{"compound": "ordered MnZr0.5Ti0.5O3", "space_group": "R3", "system": "+3.6% biaxial strain in the (0001) plane", "method": "MACE-MPA-0 (machine-learned potential)", "remark": "not the ground state", "volume [Å³ per atom]": 12.7}